intermediate in the aqueous cleavage of the Si-Cl bond of Si(SiH3)3-Cl (a cluster model of silicon after a halogen's etch) by acid hydrolysis with H3O⁺, 2 further explicit waters, etchant at 1 mol/L, associative path; at this point: adduct
functional: B3LYP-D4/C-PCM
Si–Cl distance to the leaving group: 2.799 Å
new Si–O bond length: 1.861 Å
angle between the newly bound group and the leaving group at the reaction center: 178 deg

intermediate in the aqueous cleavage of the Si-Cl bond of Si(SiH3)3-Cl (a cluster model of silicon after a halogen's etch) by HF2⁻, no further explicit waters, etchant at 1 mol/L, associative path; at this point: adduct
functional: B3LYP-D4/C-PCM
Si–Cl distance to the leaving group: 2.620 Å
new Si–F bond length: 1.771 Å
angle between the newly bound group and the leaving group at the reaction center: 180 deg